Relaxed structures from a DFT study of these cases:
- N on O's site with added F near the interface of amorphous SiO2 on amorphous InGaZnO4 (model 2)
- N on O's site near the interface of amorphous SiO2 on amorphous InGaZnO4 (model 2)

They can include metastable forms and reference structures, such as a clean host or a free molecule. Learned potentials proposed many of the starting structures, and made any amorphous part.

A periodic cell (Ga20In20NO149Si35Zn20, charge +3), relaxed in HSE06:
245
Lattice="11 0 0 0 11 0 0 0 26.7144" pbc="T T T"
In 8.265 5.636 0.059
O 1.38 6.89 0.091
In 10.976 9.137 0.096
Zn 8.974 1.147 0.213
O 6.968 1.36 0.174
Zn 10.691 3.429 0.605
O 7.218 3.86 0.617
O 6.636 6.836 0.725
Zn 5.862 0.044 0.908
O 6.8 9.391 0.922
O 9.72 10.575 1.019
Zn 2.89 7.69 1.095
Ga 2.571 10.55 1.07
O 9.956 7.898 1.433
Zn 2.374 2.635 1.744
Zn 0.08 6.318 1.672
O 9.502 2.389 1.793
O 1.628 9.1 1.796
O 4.243 10.964 1.82
O 3.959 6.367 1.859
O 0.961 4.13 1.974
O 1.634 0.884 2.08
O 9.13 5.402 2.061
In 8.541 9.221 2.254
Zn 10.497 0.763 2.465
In 7.961 3.468 2.692
In 5.782 6.709 2.661
O 3.432 3.415 3.113
O 1.241 6.71 3.257
O 6.597 2.08 3.42
In 2.88 5.381 3.353
O 7.511 7.72 3.423
Ga 4.543 10.257 3.518
Ga 1.67 8.491 3.605
O 8.901 10.814 3.555
O 6.853 5.146 3.688
Ga 8.587 6.126 3.711
In 0.191 3.562 3.813
O 3.545 8.743 3.869
O 6.315 10.203 3.914
Zn 1.898 0.633 4.074
Zn 4.805 2.459 4.059
O 0.248 1.59 4.271
Ga 7.337 0.708 4.424
O 9.306 4.047 4.391
O 3.797 0.666 4.47
O 4.503 6.298 4.55
O 0.905 9.873 4.568
Zn 10.055 0.072 5.145
O 1.616 4.591 5.2
O 9.473 6.725 5.228
Zn 6.828 8.727 5.278
Ga 5.879 5.225 5.407
O 8.622 1.345 5.64
O 4.714 3.717 5.736
O 1.862 7.723 5.744
Ga 3.826 7.759 5.656
In 0.378 6.24 6.116
O 6.137 1.095 6.242
Ga 2.906 3.647 6.243
O 6.704 6.839 6.156
O 5.027 9.074 6.218
O 8.268 9.642 6.277
In 9.149 3.155 6.449
Ga 1.103 9.402 6.441
In 4.324 0.146 6.482
O 7.291 4.381 6.46
O 2.647 1.843 6.602
Ga 8.349 6.027 6.686
O 0.004 10.894 6.838
O 9.897 5.04 7.182
O 4.074 6.609 7.201
O 2.635 10.07 7.221
Zn 7.751 0.363 7.261
Zn 6.206 2.856 7.28
Ga 1.029 1.274 7.39
O 10.956 2.732 7.497
O 10.892 8.414 7.625
Ga 9.062 8.855 7.692
Zn 5.782 7.238 7.927
O 2.745 4.12 8.038
O 7.985 2.167 8.159
O 1.1 6.135 8.219
O 8.514 7.162 8.201
Ga 2.919 5.996 8.418
Zn 0.389 4.303 8.504
O 4.54 0.647 8.654
Zn 3.296 2.339 8.796
O 8.202 9.938 8.979
O 1.699 1.063 9.127
O 5.463 3.19 9.099
In 3.467 9.877 9.091
O 6.577 5.897 9.22
Ga 0.597 7.77 9.274
O 2.472 7.955 9.496
O 5.096 8.435 9.453
Ga 8.454 2.592 9.85
Ga 8.396 6.113 9.779
Ga 5.503 4.735 10.077
O 3.735 5.666 10.171
O 10.366 6.689 10.249
Zn 9.601 10.603 10.187
O 9.896 1.5 10.265
O 8.896 4.345 10.279
Ga 0.706 1.812 10.435
In 5.277 1.494 10.466
O 0.955 3.657 10.476
In 6.843 9.043 10.531
O 0.044 9.264 10.499
Ga 3.919 7.546 10.841
O 3.577 2.71 10.858
Ga 2.653 4.242 11.122
O 3.389 10.468 11.074
O 7.267 2.138 11.243
O 7.979 7.277 11.2
N 0.136 6.035 11.252
O 5.932 10.777 11.444
Zn 10.306 4.338 11.684
O 8.491 9.926 11.736
In 1.548 9.962 11.769
O 5.835 4.85 11.896
O 5.445 8.023 12.039
O 0.961 1.031 12.071
O 2.834 8.138 12.257
In 9.626 8.316 12.315
O 10.895 6.729 12.508
In 7.478 0.485 12.711
Zn 6.913 3.483 12.72
O 2.543 5.124 12.688
In 6.794 6.508 12.829
In 4.43 9.771 12.843
Zn 1.672 6.909 13.181
O 0.378 9.188 13.439
O 10.379 3.559 13.578
O 8.135 4.797 13.565
O 6.201 2.022 13.749
In 0.717 1.987 13.817
O 2.607 10.468 13.838
O 9.18 0.769 13.855
O 8.306 7.629 13.898
O 5.839 10.581 14.205
In 3.6 5.061 14.368
O 5.374 6.252 14.466
O 2.397 2.955 14.582
Si 9.215 4.17 14.612
Si 1.303 9.902 14.572
Si 5.762 1.024 14.957
O 0.356 0.195 15.062
O 2.294 6.54 15.112
Si 9.665 0.037 15.185
Si 8.293 8.158 15.43
O 9.088 9.562 15.37
O 8.424 3.045 15.452
O 4.298 1.352 15.557
O 4.148 8.247 15.727
O 9.927 5.076 15.763
Si 5.417 7.245 15.786
O 1.582 8.974 15.843
Si 3.252 2.504 15.878
O 6.725 8.156 15.854
O 4.103 3.953 16.143
Si 2.631 7.779 16.129
O 6.794 1.145 16.195
O 9.373 0.858 16.52
Si 8.164 1.913 16.578
O 9.027 7.304 16.559
O 5.231 6.197 17.009
O 2.299 2.157 17.078
Si 9.499 5.88 17.133
Si 4.817 4.716 17.475
O 2.603 7.444 17.682
O 6.07 3.846 17.894
O 8.306 5.132 17.923
O 8.208 2.501 18.063
O 10.663 6.138 18.211
O 0.494 0.765 18.32
Si 1.753 1.771 18.544
Si 7.545 3.87 18.581
O 3.725 4.722 18.625
O 1.286 3.129 19.259
Si 2.647 7.846 19.256
O 9.893 9.699 19.31
O 2.926 1.01 19.361
O 3.093 9.372 19.479
Si 10.81 0.02 19.588
Si 10.928 6.51 19.783
O 1.2 7.494 19.848
O 3.705 6.92 20.026
Si 3.836 5.328 20.147
O 7.482 3.869 20.178
Si 2.662 10.701 20.3
O 9.893 1.083 20.401
O 9.756 7.368 20.496
O 1.073 10.619 20.534
O 0.163 5.108 20.568
Si 1.251 3.913 20.674
O 5.281 5.08 20.734
Si 9.349 8.924 20.666
O 2.683 4.603 20.987
O 7.765 8.963 21.016
Si 6.545 4.372 21.408
O 3.389 10.883 21.711
Si 9.408 0.528 21.848
O 0.997 2.798 21.809
O 7.795 0.45 21.949
O 9.905 9.936 21.867
O 5.673 9.798 22.236
Si 7.263 9.926 22.244
O 5.978 3.142 22.288
O 7.337 5.454 22.265
Si 4.449 10.608 22.884
O 10.035 1.478 22.985
Si 0.456 2.224 23.205
O 8.85 7.336 23.418
O 5.038 0.977 23.509
O 9.596 4.923 23.457
Si 8.248 5.832 23.535
Si 5.406 2.535 23.653
O 7.836 9.639 23.743
O 1.378 1.175 24.046
O 3.787 9.731 24.068
O 4.013 3.228 24.184
O 0.469 3.444 24.257
O 0.923 5.96 24.401
Si 8.874 8.594 24.427
Si 10.755 4.846 24.546
O 6.515 2.8 24.816
O 7.482 5.588 24.905
O 3.194 7.27 24.911
O 10.302 9.121 24.89
Si 4.005 8.643 25.23
O 5.592 8.341 25.406
Si 2.084 6.238 25.485
Si 1.18 1.232 25.659
Si 3.499 3.394 25.699
O 8.173 8.093 25.84
O 2.829 4.839 25.914
O 10.186 4.876 26.096
O 10.762 1.791 26.194
O 2.382 2.283 26.261
O 1.472 10.764 26.278
Si 6.367 2.823 26.428
Si 6.719 8.187 26.535
O 4.756 3.052 26.704
O 3.558 9.171 26.689

A periodic cell (FGa20In20NO149Si35Zn20, charge +4), relaxed in HSE06:
246
Lattice="11 0 0 0 11 0 0 0 26.7144" pbc="T T T"
O 4.673 3.104 0.035
O 1.254 6.84 0.104
In 10.808 9.236 0.111
Zn 8.889 1.269 0.18
O 6.895 1.409 0.358
Zn 10.742 3.502 0.524
O 7.16 3.908 0.615
O 6.515 6.884 0.701
O 6.71 9.469 0.799
Zn 2.785 7.742 0.986
Ga 2.499 10.553 1.033
O 9.55 10.679 0.98
Zn 5.869 0.133 1.369
Zn 10.899 6.429 1.589
O 9.803 8.044 1.552
Zn 2.438 2.524 1.712
O 1.44 9.111 1.677
O 3.763 6.347 1.759
O 9.621 2.521 1.868
O 1.045 4.147 1.922
O 4.069 10.912 1.909
O 9.046 5.501 1.974
O 1.485 0.873 2.079
In 8.316 9.387 2.221
Zn 10.425 0.725 2.446
In 7.969 3.579 2.646
In 5.553 6.742 2.58
O 3.493 3.358 3.035
In 2.693 5.271 3.138
O 0.966 6.734 3.346
O 6.663 2.205 3.395
O 7.22 7.869 3.365
O 6.284 10.483 3.406
Ga 8.391 6.385 3.469
Ga 1.467 8.55 3.454
In 0.072 3.401 3.589
O 6.786 5.248 3.564
O 8.919 10.839 3.587
O 3.314 8.625 3.666
Ga 4.459 10.134 3.665
Zn 1.83 0.602 4.04
Zn 4.836 2.385 3.998
O 3.69 0.667 4.447
Ga 7.318 0.765 4.368
O 0.223 1.562 4.383
O 9.32 4.015 4.383
O 4.344 6.25 4.525
O 0.783 9.818 4.592
O 1.598 4.523 4.915
O 9.267 6.82 5.01
Zn 10.057 0.099 5.218
Ga 5.861 5.216 5.249
Zn 6.742 8.604 5.247
In 0.296 6.236 5.416
Ga 3.703 7.766 5.532
O 4.901 9.254 5.497
O 4.791 3.728 5.648
O 8.541 1.215 5.726
O 1.775 7.654 5.904
O 6.029 1.215 5.983
Ga 2.949 3.766 5.996
O 6.584 6.741 6.104
In 9.093 3.081 6.323
O 7.391 4.368 6.399
O 7.978 9.576 6.366
In 4.222 0.321 6.451
Ga 8.37 6.017 6.527
Ga 1.069 9.411 6.465
O 2.691 2.034 6.67
O 0.128 0.007 6.9
O 10.14 5.393 6.971
O 2.687 10.048 7.109
Zn 6.17 2.879 7.204
Zn 7.356 0.293 7.283
Ga 1.008 1.507 7.382
O 10.826 2.905 7.425
O 4.06 7.244 7.428
O 2.863 4.609 7.613
O 10.698 8.495 7.614
Ga 8.84 8.752 7.714
Zn 5.895 6.765 8.058
O 7.846 2.133 8.159
O 8.137 7.039 8.159
O 5.301 10.806 8.263
Zn 0.189 4.535 8.374
Ga 2.859 6.195 8.575
In 3.813 9.213 8.621
Zn 3.15 3.014 8.781
O 5.159 2.763 8.95
O 1.669 1.778 9.118
O 8.244 9.816 9.101
O 2.165 7.856 9.209
O 6.514 5.299 9.27
Ga 0.375 8.011 9.257
O 1.433 5.237 9.612
F 10.226 6.637 9.619
O 5.349 8.135 9.653
Ga 8.36 2.546 9.839
Ga 8.224 5.923 9.756
In 4.98 0.915 10.014
O 3.961 5.861 10.113
O 9.869 1.512 10.229
O 3.331 10.588 10.2
Zn 9.582 10.642 10.226
O 9.02 4.274 10.279
Ga 5.21 4.356 10.285
Ga 0.623 1.921 10.559
In 6.975 8.978 10.623
O 0.02 9.241 10.627
O 3.615 3.341 10.786
Ga 2.288 4.572 11.117
Ga 4.411 7.322 11.11
O 8.147 7.126 11.194
O 7.227 2.105 11.257
In 1.877 10.009 11.493
O 5.785 10.651 11.527
O 0.823 3.421 11.673
O 8.485 9.906 11.792
O 0.962 0.797 11.978
Zn 9.898 4.097 12.017
O 5.852 4.833 12.017
O 0.182 6.745 12.068
O 3.169 8.355 12.07
O 5.745 7.928 12.308
In 9.794 8.432 12.352
O 2.776 5.594 12.571
In 7.374 0.496 12.701
Zn 6.801 3.371 12.769
N 10.814 5.766 12.81
In 7.071 6.354 12.927
In 4.635 9.607 13.119
Zn 1.919 7.271 13.257
O 0.698 8.986 13.374
In 1.002 2.135 13.54
O 8.267 4.603 13.576
O 2.754 10.538 13.625
O 9.053 0.622 13.836
O 6.197 1.965 13.88
O 10.274 3.171 13.87
O 0.317 5.725 13.888
O 8.692 7.481 13.895
In 3.74 5.103 14.266
Si 1.468 9.975 14.443
O 5.946 10.538 14.355
O 2.63 3.068 14.462
O 5.576 6.185 14.502
O 0.426 0.197 14.832
Si 9.183 3.931 14.806
Si 9.751 0.018 15.112
Si 5.793 0.978 15.104
O 2.579 6.696 15.091
Si 8.581 8.07 15.428
O 9.399 9.457 15.354
O 4.304 1.337 15.641
O 8.17 2.981 15.593
O 6.987 8.094 15.728
O 4.442 8.319 15.682
Si 5.649 7.22 15.78
O 1.916 9.164 15.75
Si 3.341 2.591 15.861
O 9.89 4.838 15.944
O 4.233 4.005 16.11
Si 2.898 7.925 16.112
O 6.774 0.998 16.381
O 9.423 0.824 16.455
O 9.187 7.181 16.595
Si 8.151 1.785 16.684
O 2.271 2.311 16.988
O 5.423 6.227 17.035
Si 9.558 5.757 17.255
Si 4.933 4.746 17.465
O 2.803 7.601 17.655
O 6.127 3.813 17.932
O 8.362 5.077 18.095
O 8.258 2.398 18.154
O 0.498 0.849 18.258
O 10.754 6.058 18.274
Si 1.758 1.859 18.466
O 3.77 4.803 18.547
Si 7.587 3.775 18.662
O 2.944 1.073 19.248
O 1.294 3.189 19.239
Si 2.757 7.914 19.254
O 9.923 9.756 19.269
Si 10.834 0.086 19.533
O 3.185 9.437 19.51
Si 0.021 6.542 19.811
O 1.292 7.531 19.775
O 3.782 6.951 20.025
Si 3.886 5.35 20.091
Si 2.7 10.795 20.244
O 7.498 3.717 20.254
O 9.911 1.129 20.364
O 9.849 7.431 20.485
O 1.11 10.686 20.458
O 5.327 5.02 20.635
Si 9.394 8.975 20.631
Si 1.304 3.946 20.671
O 0.248 5.174 20.654
O 2.754 4.609 20.941
O 7.804 8.988 20.97
Si 6.543 4.338 21.407
O 3.407 0.023 21.661
Si 9.415 0.567 21.805
O 1.05 2.824 21.799
O 9.936 9.985 21.835
O 7.803 0.467 21.914
O 7.315 5.506 22.165
O 5.661 9.836 22.156
Si 7.256 9.944 22.184
O 5.965 3.185 22.372
Si 4.44 10.636 22.83
O 10.027 1.531 22.939
Si 0.45 2.263 23.175
O 9.51 4.889 23.415
O 8.842 7.321 23.406
O 5.041 0.965 23.525
Si 8.188 5.837 23.465
Si 5.382 2.522 23.703
O 7.787 9.623 23.694
O 1.343 1.21 24.042
O 3.731 9.716 23.962
O 3.977 3.207 24.212
O 0.435 3.481 24.234
O 0.813 6 24.375
Si 8.804 8.583 24.403
Si 10.669 4.861 24.5
O 7.356 5.577 24.796
O 6.465 2.742 24.901
O 3.065 7.296 24.913
O 10.212 9.131 24.903
Si 3.914 8.666 25.163
O 5.489 8.322 25.345
Si 1.97 6.243 25.467
Si 1.105 1.265 25.643
Si 3.434 3.412 25.705
O 8.077 8.046 25.803
O 2.731 4.846 25.87
O 10.079 4.901 26.05
O 10.683 1.849 26.162
O 2.319 2.293 26.276
O 1.358 10.804 26.277
Si 6.281 2.818 26.503
Si 6.612 8.231 26.482
O 3.453 9.207 26.62
In 8.119 5.664 26.653

A periodic cell (FGa20In20NO149Si35Zn20, charge +3, net moment 1 μB), relaxed in HSE06:
246
Lattice="11 0 0 0 11 0 0 0 26.7144" pbc="T T T"
O 1.37 6.932 0.048
In 10.98 9.098 0.025
O 6.955 1.385 0.122
In 8.264 5.692 0.058
Zn 8.954 1.122 0.173
Zn 10.64 3.425 0.584
O 7.216 3.888 0.587
O 6.607 6.871 0.697
Zn 5.834 0.082 0.86
O 6.768 9.421 0.878
Ga 2.547 10.549 1.046
O 9.714 10.537 0.95
Zn 2.882 7.7 1.075
O 9.911 7.822 1.31
Zn 0.081 6.287 1.634
Zn 2.324 2.637 1.693
O 9.478 2.356 1.776
O 3.929 6.353 1.823
O 1.59 9.103 1.769
O 4.224 10.954 1.787
O 0.905 4.142 1.96
O 1.604 0.877 2.064
O 9.098 5.378 2.069
In 8.531 9.165 2.151
Zn 10.516 0.728 2.396
In 7.945 3.474 2.647
In 5.745 6.697 2.633
O 3.387 3.402 3.056
O 1.216 6.716 3.227
O 6.588 2.038 3.313
In 2.843 5.371 3.325
O 7.489 7.709 3.373
Ga 4.533 10.237 3.486
O 8.941 10.732 3.477
Ga 1.647 8.493 3.579
O 6.816 5.12 3.654
Ga 8.543 6.129 3.69
In 0.153 3.543 3.8
O 3.521 8.729 3.817
O 6.313 10.189 3.873
Zn 4.795 2.436 3.96
Zn 1.883 0.642 4.073
Ga 7.409 0.657 4.221
O 0.214 1.568 4.253
O 3.793 0.663 4.412
O 9.268 4.006 4.401
O 4.44 6.279 4.52
O 0.893 9.859 4.576
Zn 10.057 0.029 5.103
O 1.581 4.572 5.184
O 9.44 6.685 5.215
Zn 6.782 8.711 5.267
Ga 5.817 5.163 5.353
O 8.568 1.296 5.525
O 4.67 3.665 5.598
Ga 3.81 7.751 5.637
O 1.84 7.701 5.753
O 6.632 6.774 6.044
Ga 2.887 3.561 6.146
In 0.356 6.215 6.148
O 4.975 9.115 6.126
O 8.242 9.563 6.294
In 4.248 0.17 6.436
O 6.059 1.096 6.363
In 9.121 3.107 6.413
O 2.526 1.778 6.486
O 7.226 4.325 6.482
Ga 1.068 9.363 6.458
Ga 8.269 5.982 6.616
O 10.937 10.844 6.846
Zn 7.734 0.302 7.138
O 9.819 5.074 7.216
O 4.1 6.66 7.207
O 2.598 10.072 7.219
Ga 0.928 1.274 7.346
Zn 6.282 2.761 7.375
O 10.957 2.804 7.428
O 10.847 8.291 7.634
Ga 9.007 8.731 7.714
O 3.036 4.013 7.943
Zn 5.841 7.107 7.976
O 8.121 2.034 8.081
O 1.194 6.032 8.225
O 8.123 7.119 8.154
Ga 3.013 5.823 8.336
Zn 0.097 4.352 8.63
O 4.402 0.759 8.671
Zn 3.102 2.289 8.832
O 8.222 9.79 9.034
O 1.546 1.091 9.114
In 3.492 9.885 9.064
Ga 0.646 7.63 9.295
O 6.123 2.999 9.417
O 6.362 5.756 9.42
O 5.099 8.429 9.44
O 2.434 8.129 9.578
Ga 8.199 5.98 9.725
F 10.111 6.556 9.674
Ga 8.161 2.534 9.853
O 3.708 5.724 10.141
O 8.847 4.255 10.242
Zn 9.579 10.494 10.234
O 9.692 1.419 10.298
Ga 5.335 4.487 10.296
Ga 0.477 1.795 10.413
O 0.86 3.611 10.448
In 5.202 1.39 10.51
In 6.893 8.926 10.518
O 10.968 9.011 10.591
O 3.817 3.131 10.661
Ga 3.933 7.553 10.788
Ga 2.452 4.46 11.091
O 1.189 6.101 11.05
O 3.404 10.59 11.062
O 8.109 7.128 11.211
O 5.978 10.686 11.363
O 7.275 2.047 11.544
In 1.572 9.875 11.706
O 8.511 9.758 11.787
Zn 9.962 4.274 11.853
N 0.195 5.798 11.851
O 0.908 0.945 11.978
O 5.536 8.025 12.034
O 5.811 4.762 12.13
O 2.953 8.175 12.29
In 9.757 8.216 12.384
In 7.519 0.305 12.704
O 2.828 5.005 12.783
In 6.864 6.523 12.824
In 4.425 9.79 12.819
Zn 7.071 3.411 12.881
O 0.12 6.637 12.872
O 8.45 4.718 13.42
Zn 2.118 6.763 13.417
O 0.404 9.213 13.403
O 10.545 3.418 13.689
In 0.92 1.874 13.767
O 2.588 10.543 13.795
O 9.098 0.752 13.888
In 4.376 4.437 13.919
O 8.41 7.549 13.912
O 5.745 0.069 13.986
O 5.656 2.714 14.104
O 2.575 2.798 14.49
O 5.547 6.182 14.453
Si 9.401 4.115 14.649
Si 1.317 9.908 14.556
O 0.338 0.185 15.044
Si 5.593 1.333 15.018
Si 9.657 0.032 15.193
O 2.333 6.512 15.269
O 8.434 3.088 15.427
Si 8.329 8.132 15.43
O 9.125 9.534 15.362
O 4.199 8.269 15.582
Si 5.441 7.238 15.714
O 6.741 8.194 15.748
O 10.008 5.065 15.808
O 1.655 9.029 15.832
O 4.233 1.34 15.88
Si 3.205 2.579 15.955
O 6.795 1.245 16.074
O 4.076 3.999 16.145
Si 2.694 7.801 16.122
O 9.339 0.858 16.52
Si 8.162 1.947 16.551
O 9.009 7.278 16.583
O 5.258 6.262 16.985
O 2.111 2.357 17.063
Si 9.535 5.874 17.163
Si 4.778 4.794 17.439
O 2.763 7.631 17.706
O 6.036 3.925 17.888
O 8.341 5.116 17.935
O 8.15 2.511 18.04
O 10.681 6.177 18.242
O 0.421 0.877 18.323
Si 1.664 1.9 18.543
Si 7.507 3.891 18.569
O 3.703 4.843 18.611
O 2.865 1.131 19.321
O 1.205 3.235 19.3
Si 2.689 7.969 19.277
O 9.864 9.793 19.304
Si 10.771 0.116 19.594
O 3.123 9.491 19.554
Si 10.956 6.614 19.793
O 1.206 7.624 19.794
Si 3.833 5.413 20.141
O 3.685 7.008 20.093
O 7.454 3.868 20.167
Si 2.639 10.837 20.299
O 9.849 1.167 20.418
O 9.765 7.461 20.49
O 1.048 10.73 20.528
O 0.203 5.249 20.636
Si 1.248 4.015 20.711
O 5.287 5.147 20.706
Si 9.329 9.006 20.653
O 2.709 4.648 20.993
O 7.741 9.036 20.989
Si 6.516 4.39 21.385
O 3.363 0.055 21.714
O 0.976 2.898 21.842
Si 9.372 0.598 21.859
O 9.877 10.008 21.865
O 7.76 0.514 21.963
O 5.629 9.869 22.192
Si 7.222 9.985 22.218
O 5.914 3.164 22.252
O 7.321 5.442 22.268
Si 4.415 10.677 22.866
O 10.01 1.539 22.999
Si 0.435 2.277 23.214
O 8.81 7.355 23.383
O 9.576 4.942 23.47
Si 8.225 5.848 23.528
O 5.034 1.004 23.551
Si 5.38 2.573 23.637
O 7.792 9.665 23.712
O 1.363 1.211 24.03
O 3.748 9.761 24.024
O 3.982 3.258 24.17
O 0.448 3.467 24.302
O 0.903 5.985 24.378
Si 8.837 8.62 24.382
Si 10.736 4.876 24.554
O 6.501 2.865 24.781
O 10.274 9.134 24.834
O 7.471 5.625 24.909
O 3.177 7.288 24.855
Si 3.972 8.669 25.181
Si 2.075 6.263 25.448
O 5.559 8.368 25.36
Si 1.166 1.246 25.642
Si 3.482 3.421 25.686
O 8.137 8.134 25.803
O 2.809 4.866 25.901
O 10.18 4.918 26.111
O 10.746 1.788 26.189
O 1.462 10.776 26.248
O 2.366 2.305 26.256
Si 6.361 2.86 26.391
Si 6.681 8.214 26.49
O 4.749 3.078 26.68
O 3.524 9.175 26.65

A periodic cell (FGa20In20NO149Si35Zn20, charge -1, net moment 1 μB), relaxed in HSE06:
246
Lattice="11 0 0 0 11 0 0 0 26.7144" pbc="T T T"
In 8.348 5.681 0.048
O 6.959 1.391 0.134
In 0.01 9.046 0.085
O 3.54 9.069 0.136
Zn 9.016 1.148 0.222
O 7.234 3.884 0.517
Zn 10.714 3.508 0.623
O 6.721 6.861 0.722
O 6.843 9.437 0.907
Zn 5.9 0.097 0.983
O 9.759 10.558 0.991
Ga 2.554 10.537 1.126
Zn 2.692 7.58 1.242
O 9.793 7.866 1.344
Zn 2.341 2.568 1.748
O 4 6.267 1.692
O 4.242 0.034 1.815
O 9.502 2.397 1.75
O 1.468 9.184 1.817
O 0.992 4.07 2.021
O 9.067 5.329 2.045
O 1.643 0.859 2.169
Zn 10.741 6.549 2.328
In 8.53 9.245 2.28
Zn 10.565 0.752 2.45
In 7.912 3.436 2.603
In 5.76 6.662 2.59
O 3.556 3.361 2.931
O 1.531 6.841 2.927
In 2.889 5.271 3.189
O 6.618 2.026 3.382
O 7.498 7.651 3.432
Ga 4.574 10.287 3.502
O 8.938 10.833 3.546
O 6.784 5.082 3.634
Ga 1.652 8.601 3.647
O 3.553 8.776 3.698
In 0.09 3.631 3.827
Ga 8.519 5.987 3.804
O 6.378 10.221 3.758
Zn 4.818 2.415 4.011
O 0.149 1.657 4.217
Zn 1.908 0.842 4.321
O 9.167 4.075 4.384
O 4.482 6.283 4.39
O 10.111 6.714 4.369
O 3.871 0.643 4.533
Ga 7.369 0.696 4.453
O 0.923 10.023 4.625
O 1.58 4.651 5.042
Zn 6.934 8.706 5.101
Zn 10.081 0.115 5.166
Ga 5.76 5.17 5.334
Ga 3.749 7.736 5.431
O 1.826 7.807 5.513
O 4.577 3.683 5.552
O 8.644 1.391 5.657
O 5.055 9.036 5.93
Ga 2.79 3.628 6.118
In 0.29 6.349 6.06
O 6.707 6.766 6.086
O 8.354 9.586 6.101
O 6.196 0.973 6.244
O 2.283 1.851 6.24
In 9.045 3.287 6.446
O 7.056 4.255 6.412
In 4.356 0.055 6.539
Ga 1.102 9.52 6.476
O 0.011 0.024 6.926
O 9.568 5.358 7.038
O 4.064 6.67 6.97
Zn 7.889 0.409 7.31
Zn 6.183 2.711 7.287
Ga 7.783 5.856 7.306
O 2.718 9.892 7.256
Ga 0.854 1.569 7.433
O 10.861 3.109 7.514
Zn 5.615 7.772 7.46
O 10.89 8.365 7.453
Ga 9.056 8.856 7.604
O 2.898 4.088 7.872
O 1.214 6.123 7.96
O 8.044 2.273 8.142
Ga 3.046 5.93 8.277
O 8.225 7.428 8.384
O 4.399 0.644 8.598
Zn 10.946 4.706 8.747
O 8.357 10.131 8.793
Zn 3.313 2.494 8.906
O 5.415 3.069 9.013
O 7.167 5.309 9.008
O 5.443 8.83 8.969
O 1.626 1.422 9.098
Ga 0.662 7.713 9.181
In 3.55 9.715 9.171
O 2.561 7.766 9.537
O 4.201 5.795 9.739
Ga 8.536 2.616 9.866
Ga 5.665 4.666 9.883
Ga 8.671 6.094 9.873
O 10.501 6.455 9.853
Zn 9.766 10.514 10.084
O 9.917 1.431 10.199
O 9.291 4.26 10.295
In 6.954 8.915 10.344
O 0.265 9.279 10.255
In 5.276 1.37 10.435
Ga 0.639 1.962 10.532
O 0.979 3.769 10.845
O 3.688 2.668 10.874
O 3.378 10.551 11.039
O 7.265 2.083 11.114
Ga 3.698 7.068 11.087
O 7.978 7.154 11.217
O 6.005 10.61 11.33
O 8.614 9.742 11.575
Ga 2.658 3.89 11.696
O 6.034 4.797 11.662
O 5.335 7.883 11.708
In 1.506 10.043 11.782
Zn 10.436 4.591 11.931
O 0.881 1.062 12.108
O 3.059 5.655 12.2
O 2.733 8.239 12.288
In 7.581 0.412 12.448
In 9.572 8.078 12.448
N 10.806 6.375 12.585
In 4.381 9.627 12.694
Zn 6.693 3.417 12.85
In 6.681 6.422 12.789
Zn 1.54 6.953 13.157
O 0.246 9.121 13.359
O 6.17 1.672 13.474
O 2.444 3.502 13.466
O 10.27 3.41 13.644
O 8.064 4.746 13.579
O 2.395 10.469 13.821
O 8.934 0.59 13.899
In 0.926 2.098 13.891
O 8.083 7.627 13.937
In 3.616 5.071 14.243
F 5.395 4.085 14.268
O 5.192 6.681 14.288
O 5.439 10.39 14.252
Si 1.105 9.868 14.542
Si 9.109 4.046 14.608
Si 5.53 0.916 14.768
O 2.281 6.543 15.038
O 0.142 0.069 15.088
O 4.12 1.569 15.236
Si 9.508 10.942 15.219
O 8.234 2.977 15.457
Si 8.119 8.116 15.483
O 9.025 9.434 15.479
Si 5.251 7.404 15.734
O 1.579 2.376 15.757
O 9.824 4.956 15.78
O 1.373 8.884 15.789
O 3.98 8.39 15.86
O 6.537 1.061 16.047
O 6.588 8.245 15.993
Si 2.496 7.773 16.089
Si 3.104 2.409 16.15
O 3.678 4.004 16.246
O 9.126 0.762 16.547
Si 7.897 1.799 16.503
O 8.802 7.152 16.559
O 5.035 6.2 16.82
Si 9.369 5.764 17.11
Si 4.588 4.764 17.389
O 3.149 1.895 17.676
O 2.422 7.419 17.657
O 5.87 3.911 17.782
O 8.237 4.981 17.948
O 7.845 2.355 18.019
O 10.527 6.122 18.185
O 0.734 0.766 18.441
Si 7.312 3.789 18.495
O 3.681 4.878 18.698
Si 2.017 1.743 18.796
Si 2.507 7.888 19.197
O 1.416 3.166 19.275
O 9.869 9.751 19.278
O 2.909 9.436 19.411
Si 10.845 0.034 19.587
Si 10.819 6.509 19.733
O 1.081 7.502 19.828
O 2.885 1.05 19.982
O 3.603 7.073 20.043
O 7.234 3.839 20.101
Si 3.786 5.487 20.189
O 9.903 1.111 20.367
O 9.651 7.397 20.445
O 0.103 5.11 20.52
Si 2.541 10.571 20.515
Si 9.283 8.966 20.613
Si 1.259 3.976 20.665
O 0.946 10.507 20.666
O 5.219 5.312 20.845
O 2.635 4.749 21.042
O 7.695 9.043 20.975
Si 6.455 4.448 21.377
Si 9.397 0.569 21.813
O 0.994 2.85 21.794
O 9.813 9.955 21.848
O 7.779 0.523 21.936
O 3.214 10.399 21.944
O 7.396 5.428 22.214
Si 7.259 9.993 22.245
O 5.846 3.246 22.26
O 5.672 9.86 22.338
O 10.053 1.498 22.952
Si 4.399 10.581 23
Si 0.472 2.254 23.19
O 4.829 1.094 23.338
O 9.652 4.982 23.396
O 8.821 7.378 23.363
Si 8.279 5.849 23.494
Si 5.282 2.608 23.607
O 7.862 9.698 23.729
O 1.39 1.209 24.037
O 3.941 3.351 24.184
O 0.485 3.474 24.23
O 0.963 5.996 24.297
Si 8.889 8.627 24.392
O 3.902 9.897 24.361
Si 10.796 4.89 24.504
O 6.436 2.761 24.743
O 3.242 7.344 24.811
O 7.547 5.584 24.875
O 10.319 9.13 24.859
Si 2.079 6.377 25.404
Si 4.02 8.657 25.377
O 5.602 8.325 25.467
Si 1.212 1.273 25.664
Si 3.464 3.518 25.716
O 8.18 8.119 25.787
O 2.782 4.963 25.917
O 10.226 4.903 26.038
O 10.79 1.833 26.186
O 2.374 2.375 26.251
O 1.549 10.823 26.278
Si 6.353 2.848 26.364
Si 6.766 8.215 26.55
O 1.331 7.154 26.599
O 4.758 3.152 26.658
